Simulation summary

At the r2SCAN level, Ba3Cu4Si2 (space group C2/m) shows a mean Bader basin volume (Ba) of 29.4 Å³, a mean Bader basin volume (Cu) of 19.9 Å³ and a mean Bader basin volume (Si) of 25.1 Å³.

At the r2SCAN level, Y2Al3Ge2 (space group C2/m) shows a mean Bader basin volume (Y) of 16.0 Å³, a mean Bader basin volume (Al) of 17.5 Å³ and a mean Bader basin volume (Ge) of 26.8 Å³.

At the r2SCAN level, MgZn2Ga7 (space group Cmmm) shows a mean Bader basin volume (Mg) of 6.0 Å³, a mean Bader basin volume (Zn) of 17.6 Å³ and a mean Bader basin volume (Ga) of 21.0 Å³.

According to r²SCAN+rVV10, monoclinic SnIr₂Se₅ (space group P2/m, no. 10) has a mean Bader basin volume (Sn) of 20.1 Å³, a mean Bader basin volume (Ir) of 18.0 Å³ and a mean Bader basin volume (Se) of 24.4 Å³.

According to r²SCAN+rVV10, monoclinic C₈H₁₀N₆O₅ (space group P2₁, no. 4) has a mean Bader basin volume (C) of 8.3 Å³, a mean Bader basin volume (H) of 4.9 Å³, a mean Bader basin volume (O) of 17.2 Å³ and a mean Bader basin volume (N) of 11.5 Å³.

According to r²SCAN+rVV10, Tl2US3 (space group P21/m) has a mean Bader basin volume (Tl) of 30.8 Å³, a mean Bader basin volume (U) of 19.9 Å³ and a mean Bader basin volume (S) of 28.5 Å³.

At the r²SCAN+rVV10 level, triclinic C₂₀H₁₅I₂NO (space group P1̄, no. 2) shows a mean Bader basin volume (C) of 10.9 Å³, a mean Bader basin volume (H) of 7.0 Å³, a mean Bader basin volume (O) of 16.7 Å³, a mean Bader basin volume (N) of 10.6 Å³ and a mean Bader basin volume (I) of 45.9 Å³.

At the r²SCAN+rVV10 level, orthorhombic Na₂BaPbSb₂ (space group Pmc2₁, no. 26) shows a mean Bader basin volume (Na) of 11.1 Å³, a mean Bader basin volume (Ba) of 30.4 Å³, a mean Bader basin volume (Pb) of 36.2 Å³ and a mean Bader basin volume (Sb) of 54.1 Å³.

According to r2SCAN, tetragonal K₃Nb(O₂)₄ (space group I4̄2m, no. 121) has a mean Bader basin volume (K) of 19.0 Å³, a mean Bader basin volume (Nb) of 8.9 Å³ and a mean Bader basin volume (O) of 14.2 Å³.

At the r2SCAN level, MoMnRhGe (space group F-43m) shows a mean Bader basin volume (Mo) of 15.1 Å³, a mean Bader basin volume (Mn) of 10.5 Å³, a mean Bader basin volume (Rh) of 16.6 Å³ and a mean Bader basin volume (Ge) of 13.9 Å³.

At the r2SCAN level, rhombohedral Rb₂FeTe₃O₁₂ (space group R3̄m, no. 166) shows a mean Bader basin volume (Rb) of 27.0 Å³, a mean Bader basin volume (Fe) of 6.7 Å³, a mean Bader basin volume (Te) of 8.5 Å³ and a mean Bader basin volume (O) of 14.1 Å³.

According to r2SCAN, cubic ThRu₄As₁₂ (space group Im3̄, no. 204) has a mean Bader basin volume (Th) of 21.8 Å³, a mean Bader basin volume (Ru) of 16.2 Å³ and a mean Bader basin volume (As) of 18.6 Å³.

At the r2SCAN level, V5Zn2Ga2 (space group C2/m) shows a mean Bader basin volume (V) of 12.5 Å³, a mean Bader basin volume (Zn) of 15.2 Å³ and a mean Bader basin volume (Ga) of 17.1 Å³.

According to r2SCAN, tetragonal Hf₂NiAl₈ (space group P4/mmm, no. 123) has a mean Bader basin volume (Hf) of 16.7 Å³, a mean Bader basin volume (Ni) of 28.2 Å³ and a mean Bader basin volume (Al) of 14.6 Å³.

At the r2SCAN level, LaAuAl4Si2 (space group R-3m) shows a mean Bader basin volume (La) of 23.3 Å³, a mean Bader basin volume (Au) of 38.7 Å³, a mean Bader basin volume (Al) of 8.2 Å³ and a mean Bader basin volume (Si) of 34.3 Å³.

According to r2SCAN, K2ZrNb6Cl18 (space group R-3) has a mean Bader basin volume (K) of 23.0 Å³, a mean Bader basin volume (Zr) of 14.0 Å³, a mean Bader basin volume (Nb) of 14.1 Å³ and a mean Bader basin volume (Cl) of 27.3 Å³.